DFT results

GaInAsP (Pmc21, orthorhombic) by DFT-PBE -> mixing energy relative to InGaP2 and InGaAs2 in the Pmc21 structure -3.369 meV/atom